compound, symmetry, case, functional, remark, result
Rh, Fm-3m, "hop of a single Sn impurity into an adjacent Rh vacancy, migration path of 2.69 Å, initial-to-final site vector (0, 0.5, 0.5) in crystal coordinates", r²SCAN + a wind-force scattering model, this method missed its lab check; its sign is often wrong in transition metals, "electron-wind coefficient K, the wind's effective charge times the resistivity (negative if pushed along the electron flow) (current along the jump) 66 μΩ cm"
dissociation of adsorbed Mo(C6H6) into adsorbed Mo and adsorbed C6H6 on the Mo(110) surface at an initial oxygen coverage of 10.7 atoms/nm², -, surface cell area 1.12 nm², harmonic transition-state theory on r²SCAN+rVV10//rev-vdW-DF2, "the same calculation in rev-vdW-DF2 missed its lab check on clean surfaces' barriers; the layer has a lower arrangement that the search missed; only an estimate, as no saddle converged", log10 of the forward rate constant in s⁻¹ (200 °C) -11.6; log10 of the forward rate constant in s⁻¹ (300 °C) -7.2; log10 of the forward rate constant in s⁻¹ (400 °C) -4.1
"AlMe3 adsorbed on TiN(111), with a full layer of NH in the places of the next N", -, "undissociated, 1.08 molecules/nm²", rev-vdW-DF2, an idealized termination, shortest bond from adsorbate Al to surface N 2.07 Å
atomic Br adlayer on Si-terminated C49-TiSi2(021) (a < c < b), -, surface cell area 1.36 nm², r²SCAN+rVV10//rev-vdW-DF2, "not checked against measurements; the surface itself rearranges; may be far too high, as forms that rebuild the surface were set aside", "mean formation energy per adsorbate (10.3 per nm², against Br2(g)) -1.62 eV"
gas-phase reaction MgCl(NCO) → MgCl + NCO, -, -, CCSD(T)//PBE0-D3(BJ), not checked against measurements, bond dissociation enthalpy at 298 K 458.2 kJ/mol
amorphous In-Ga-Zn-O (In:Ga:Zn = 1:1:2), -, "O atom (bonded to 1 In, 1 Ga and 1 Zn; 3.69 Å from the defect) at an O vacancy holding two H (charge +2; as one H on metal and a hydroxyl; the missing O was bonded to 2 In and 2 Zn; nearest metals Zn at 1.8 Å, In at 2.1 Å, In at 2.4 Å, Zn at 3.0 Å and Ga at 3.4 Å)", HSE06 on r²SCAN geometries, such values missed their lab check; a learned potential made the glass, quadrupole coupling C_Q of ¹⁷O 4.55 MHz
AlSb, F-43m, "As on Sb's site, neutral, 1e20 defects/cm³, 300 K, relaxation-time approximation", PBEsol (partly with r²SCAN force constants) + T-matrix and Boltzmann transport, the same calculation in r2SCAN missed its lab check, phonon frequency (below which 50% of the heat is carried) 1.1 THz; phonon mean free path (below which 50% of the heat is carried) 590 nm
GaN, -, "Ga_N center, spin magnetic moments of 2 and 3 μB in charge states +2 and +1, respectively", HISS, "from an extrapolated curve; such barriers missed their lab check, and real ones can be far lower", classical capture barrier from the configuration-coordinate curves (hole capture at charge +1) 0.26 eV
Si, -, "Cd_Si center, charge 0, spin 1, about C3v symmetry, nucleus: Si with 4 Si at 2.31 to 2.36 Å, 2.31 Å from the atom with the most spin, mean of 3 alike", DFT-HSE06, the ground state is unsure; the isotropic part lacks core polarization, principal ²⁹Si hyperfine value (smallest in size) 2.50 MHz; principal ²⁹Si hyperfine value (middle in size) 4.11 MHz; principal ²⁹Si hyperfine value (largest in size) 4.94 MHz
free-standing (110) slab of polar orthorhombic (Pca21) ZrO2 with 8 cation layers, -, "polar axis ∥ c, 1 O_ads (peroxide)/37 Å² on each face", r²SCAN+rVV10, not checked against measurements, "surface energy (mean of both faces, relative to the crystal and free O2 at 0 K) 1.85 J/m²; energy relative to the bulk monoclinic (P21/c) phase and free O2 at 0 K 570.8 meV per cation; energy of the crystal that it was cut from relative to the bulk monoclinic (P21/c) phase 34.8 meV per cation; energy change from the bare film (per O added as a peroxide, taking up O2, negative if favorable) -0.085 eV; magnitude of the difference between its faces' vacuum levels 0.01 eV; change in ionisation energy from the bare film (from the bulk band edge, mean of both faces) 0.52 eV"
fluorine-passivated α-Al2O3(0001) with 10.2 fluorine atoms per nm², -, "reaction AlBr* + F* + HBr(g) → AlBr2* + HF(g) at a top Al atom (originally bonded to 3 F and 3 O), on a reconstructed surface, cell area 1.37 nm²", rev-vdW-DF2//r²SCAN+rVV10, "not checked against measurements; the starting site has a lower form; the surface has many rebuilt forms, and lower ones may exist", reaction energy of the ligand's uptake 0.33 eV
dissociation of RuF(CO)3 into Ru(CO)3 and F in the gas phase, -, -, PBE0-D3(BJ)//ωB97X-D3(BJ), not checked against measurements, bond dissociation energy at 0 K 4.13 eV
amorphous HfO2 film surface with an areal OH density of 6.7/nm², -, "HfI4 adsorbed on a full inhibitor layer of bis(dimethylamino)dimethylsilane (bound by SiMe2(NMe2)2 + H* → SiC4H12N* + C2H7N; 1.7 per nm²), less one molecule per cell,, 1.19 nm² slab cell, gas phase at 10 Pa", transition-state theory on r²SCAN+rVV10, not checked against measurements; one patch of a glass that a learned potential made; with estimated vibrations, "log10 of the equilibrium fractional coverage by the intact molecule, ignoring reactions (250 °C) -3.1"
one Mn atom on free-standing monolayer 1T-HfS2 with one S vacancy in the upper face, -, where it lands from above, r²SCAN+rVV10, this method missed its lab check, height above the sheet's mid-plane 2.05 Å
reactant-complex minimum on the gas-phase potential energy surface for Si(CH3)3(OCH3) + B(OH)(OSiH3)2 → Si(CH3)3(OB(OSiH3)2) + CH3OH, -, singlet; second reactant: a molecular model of boron's hydroxyl; surface modeled: silica, ωB97X-D3(BJ), -, H-O distance (bond that the reaction forms) 1.75 Å; H-O Mayer bond order (bond that the reaction forms) 0.07
transition state in the aqueous cleavage of the Hf-O bond of Hf(OH)3-OHf(OH)3 (a cluster model of HfO2) by acid hydrolysis with H3O⁺, -, "1 further explicit water, etchant at 1 mol/L, hydrolysis; at this point: Hf-O breaks", B3LYP-D4/C-PCM, -, Hf-O distance (bond to the leaving group) 3.063 Å; magnitude of the imaginary frequency 110 cm-1